FeTiTaO6 [P42nm] (ion: H, by: interstitial, directions: 3) was studied in a learned potential (on structures that it relaxed and DFT didn't), where its MLIP hydrogen interstitial migration energy for three-dimensional diffusion equals 1.071 eV.